crystal & symmetry & method & result \\
\hline
Y8Pd2Au & C2/m & r²SCAN & mean Bader basin volume (Y) 21.9 Å³; mean Bader basin volume (Pd) 39.4 Å³; mean Bader basin volume (Au) 44.2 Å³ \\
Fe9Ti7O24 & P1 & r²SCAN+U & magnetisation 0.055 T \\
C$_{10}$H$_{14}$Cl$_{2}$CoN$_{2}$O$_{2}$ & P$\bar{1}$, No. 2 & r²SCAN+rVV10 & Neel temperature 3.9 K; mean field temperature 7.4 K; Curie Weiss temperature -7.8 K; magnon bandwidth 1.3 meV; fastest magnon speed 1.0 km/s; slowest magnon speed 0.17 km/s \\
SrCaMg$_{2}$Si$_{2}$ & P$\bar{3}$m1, No. 164 & r²SCAN & quadrupole coupling size (Ca) 0.112 MHz; highest NQR line (Ca) 0.024 MHz; field gradient Vzz (Mg) 2.62 ×10²¹ V/m²; field gradient's asymmetry (Mg) 0.00; quadrupole coupling size (Mg) 12.6 MHz; highest NQR line (Mg) 3.79 MHz \\
Pb$_{4}$As$_{2}$S$_{6}$ICl & Pmn2$_{1}$, No. 31 & r²SCAN+rVV10 & electron density of states mass 1.4 m_e; effective density of conduction states at 300 K 4e+19 per cm³; distance to the next conduction band 0.00 eV; hole mass 0.65 m_e; hole density of states mass 1.5 m_e; effective density of valence states at 300 K 4.4e+19 per cm³ \\
Li$_{3}$Ac$_{2}$InPb$_{4}$ & P$\bar{4}$m2, No. 115 & r²SCAN & unscreened plasma energy of free electrons 3.13 eV; least unscreened plasma energy over polarisations 0.66 eV; lowest plasmon 11.89 eV; sunlight absorbed by an opaque piece 45 %; daylight through a 10 nm film 17 %; width of hyperbolic range 0.54 eV \\
Pb(IO$_{3}$)$_{2}$ & P2$_{1}$/c, No. 14 & r²SCAN shifted to the HSE06 gap & refractive index at long wavelengths 2.09; electronic permittivity 4.37; refractive index at 589 nm 2.15; birefringence at long wavelengths 0.107; birefringence at 589 nm 0.115; Abbe number 24 \\
Ba2LaFe2O7 & I4/mmm & r²SCAN+U & nearest neighbours (Fe–O) 1.95 Å; nearest neighbours (La–O) 2.68 Å; nearest neighbours (Ba–O) 2.75 Å \\
Mg$_{4}$Pd$_{2}$Cu & R$\bar{3}$m, No. 166 & r²SCAN & mean Bader basin volume (Mg) 6.7 Å³; mean Bader basin volume (Pd) 37.4 Å³; mean Bader basin volume (Cu) 20.5 Å³ \\
NaNi$_{2}$H$_{3}$S$_{2}$O$_{10}$ & C2/m, No. 12 & r²SCAN+U & mean Bader charge (Na) 0.92 e; mean Bader charge (Ni) 1.41 e; mean Bader charge (H) 0.65 e; mean Bader charge (S) 4.07 e; mean Bader charge (O) -1.38 e \\
Ni$_{12}$AlB$_{5}$ & Immm, No. 71 & r²SCAN & unscreened plasma energy of free electrons 2.56 eV; least unscreened plasma energy over polarisations 2.34 eV; lowest plasmon 21.57 eV; plasmonic quality −ε1/ε2 at 633 nm 0.26; sunlight absorbed by an opaque piece 36 %; daylight through a 10 nm film 23 % \\
ScMgPdZn & F$\bar{4}$3m, No. 216 & r²SCAN & reflectance (450 nm) 36 %; reflectance (550 nm) 42 %; reflectance (633 nm) 60 %; reflectance (650 nm) 66 % \\
Na$_{3}$Cm$_{2}$(BO$_{3}$)$_{3}$ & Amm2, No. 38 & r²SCAN & electron mass (along c) 0.51 m_e; electron mass (along a) 0.53 m_e; electron mass (along b) 0.66 m_e \\
Pd$_{3}$Ag$_{2}$Au & P2$_{1}$/m, No. 11 & r²SCAN & mean Bader charge (Pd) -0.06 e; mean Bader charge (Ag) 0.19 e; mean Bader charge (Au) -0.21 e \\
CaNi2Fe(PO4)3 & Imma & r²SCAN+U & log moment slope with log volume 0.04; hydrostatic bulk modulus 122 GPa \\
La$_{2}$AuIn$_{7}$ & P4mm, No. 99 & r²SCAN & mean Bader charge (La) 1.48 e; mean Bader charge (Au) -1.28 e; mean Bader charge (In) -0.24 e \\